Calculations on aluminium [Fm3̄m] (under uniaxial compression along [110], all other stress components relaxed) with r2SCAN (remark: past the first instability in r2SCAN) yield an Al–Al distance for the most elongated neighbor pair under 14% compressive strain of 2.926 Å, an Al–Al distance for the most elongated neighbor pair under 16% compressive strain of 2.944 Å, an Al–Al distance for the most elongated neighbor pair under 18% compressive strain of 2.957 Å, an Al–Al distance for the most elongated neighbor pair under 20% compressive strain of 2.974 Å, an Al–Al distance for the most elongated neighbor pair under 22% compressive strain of 3.010 Å and an Al–Al distance for the most elongated neighbor pair under 24% compressive strain of 3.066 Å.